Crystal  Space group  Functional  Result
hexagonal Sc10Si3Sb3  P-62m, #189  DFT (r2SCAN)  plasma energy ħω_p 2.26 eV; square root of the mean-square Fermi velocity 2.50 ×10⁵ m/s; ρλ 25.2 ×10⁻¹⁶ Ω m²; lowest plasma frequency ωp 2.21 eV; maximum Drude plasma frequency 2.34 eV; resistivity–mean free path product along the best axis 24.3 ×10⁻¹⁶ Ω m²
La2Ni2In  Cmmm  DFT (r2SCAN)  plasma energy ħω_p 3.75 eV; square root of the mean-square Fermi velocity 4.42 ×10⁵ m/s; ρλ 16.2 ×10⁻¹⁶ Ω m²; lowest plasma frequency ωp 2.55 eV; maximum Drude plasma frequency 4.60 eV; resistivity–mean free path product along the best axis 11.4 ×10⁻¹⁶ Ω m²
hexagonal U-Ga-Al compound U2Ga3Al  P6_3/mmc, #194  DFT (r2SCAN)  plasma energy ħω_p 2.27 eV; square root of the mean-square Fermi velocity 3.03 ×10⁵ m/s; ρλ 34.3 ×10⁻¹⁶ Ω m²; lowest plasma frequency ωp 2.16 eV; maximum Drude plasma frequency 2.47 eV; resistivity–mean free path product along the best axis 27.0 ×10⁻¹⁶ Ω m²
tetragonal Zn4La2Ge3Si  P-4m2, #115  DFT (r2SCAN)  plasma energy ħω_p 4.59 eV; square root of the mean-square Fermi velocity 8.47 ×10⁵ m/s; ρλ 21.3 ×10⁻¹⁶ Ω m²; lowest plasma frequency ωp 1.61 eV; maximum Drude plasma frequency 5.50 eV; resistivity–mean free path product along the best axis 15.0 ×10⁻¹⁶ Ω m²
orthorhombic Cr-Pt-Cu compound CrPt3Cu2  Cmmm, #65  DFT (r2SCAN)  plasma energy ħω_p 2.92 eV; square root of the mean-square Fermi velocity 2.62 ×10⁵ m/s; ρλ 18.7 ×10⁻¹⁶ Ω m²; lowest plasma frequency ωp 2.11 eV; maximum Drude plasma frequency 3.28 eV; resistivity–mean free path product along the best axis 15.0 ×10⁻¹⁶ Ω m²
Ta3IrAl2C  Fd-3m  DFT (r2SCAN)  plasma energy ħω_p 2.61 eV; square root of the mean-square Fermi velocity 3.40 ×10⁵ m/s; ρλ 27.0 ×10⁻¹⁶ Ω m²
tetragonal La-Cu-Ga-Sn compound LaCu2GaSn  P4/nmm, #129  DFT (r2SCAN)  plasma energy ħω_p 4.89 eV; square root of the mean-square Fermi velocity 6.74 ×10⁵ m/s; ρλ 14.7 ×10⁻¹⁶ Ω m²; lowest plasma frequency ωp 4.22 eV; maximum Drude plasma frequency 5.19 eV; resistivity–mean free path product along the best axis 12.8 ×10⁻¹⁶ Ω m²
hexagonal TiHfCSe  P-6m2, #187  DFT (r2SCAN)  plasma energy ħω_p 2.69 eV; square root of the mean-square Fermi velocity 4.20 ×10⁵ m/s; ρλ 33.9 ×10⁻¹⁶ Ω m²; lowest plasma frequency ωp 2.27 eV; maximum Drude plasma frequency 2.88 eV; resistivity–mean free path product along the best axis 28.7 ×10⁻¹⁶ Ω m²
tetragonal Ta-Tc compound Ta2Tc  I4/mmm, #139  DFT (r2SCAN)  plasma energy ħω_p 5.78 eV; square root of the mean-square Fermi velocity 7.93 ×10⁵ m/s; ρλ 12.0 ×10⁻¹⁶ Ω m²; lowest plasma frequency ωp 4.39 eV; maximum Drude plasma frequency 6.37 eV; resistivity–mean free path product along the best axis 9.95 ×10⁻¹⁶ Ω m²
tetragonal barium tantalum oxide BaTa4O6  P4/mmm, #123  DFT (r2SCAN)  plasma energy ħω_p 3.26 eV; square root of the mean-square Fermi velocity 5.53 ×10⁵ m/s; ρλ 26.7 ×10⁻¹⁶ Ω m²; lowest plasma frequency ωp 2.75 eV; maximum Drude plasma frequency 3.49 eV; resistivity–mean free path product along the best axis 24.9 ×10⁻¹⁶ Ω m²
Pt2Ga5  C2/c  DFT (r2SCAN)  plasma energy ħω_p 3.45 eV; square root of the mean-square Fermi velocity 6.41 ×10⁵ m/s; ρλ 28.7 ×10⁻¹⁶ Ω m²; lowest plasma frequency ωp 3.10 eV; maximum Drude plasma frequency 4.02 eV; resistivity–mean free path product along the best axis 24.1 ×10⁻¹⁶ Ω m²
orthorhombic yttrium rhodium antimonide YRh5Sb2  Immm, #71  DFT (r2SCAN)  plasma energy ħω_p 3.34 eV; square root of the mean-square Fermi velocity 3.45 ×10⁵ m/s; ρλ 16.4 ×10⁻¹⁶ Ω m²; lowest plasma frequency ωp 2.66 eV; maximum Drude plasma frequency 3.72 eV; resistivity–mean free path product along the best axis 14.2 ×10⁻¹⁶ Ω m²